Simulation summary

Task: estimate the PET-MAD-S 1.6 (machine-learned potential) result for Cs2Li2HfS4 (C222).
Answer: volume 28.6 Å³ per atom